First-principles data

ωB97M-V//r²SCAN+rVV10 gives Mo(CO)6 adsorbed on a full inhibitor layer of 1,2,4-triazole (bound by triazole + OH* → C2H2N3* + H2O; 3.4 per nm²) on amorphous SiO2 with 4.1 OH per nm² (1.45 nm² cell) (remark: not checked against measurements; one patch of a glass that a learned potential made; the slab has a lower form) a non-dissociative adsorption energy (negative if bound) of -0.64 eV.